unsupported 8-cation-layer HfO₂ (011) slab cleaved from the monoclinic P21/c phase, with 3 NH3 taken up on each face per 37 Å² cell by PBEsol on r2SCAN+rVV10 geometries (remark: not checked against measurements; sensitive to the arrangement of H) => magnitude of the difference between its faces' vacuum levels 0.14 eV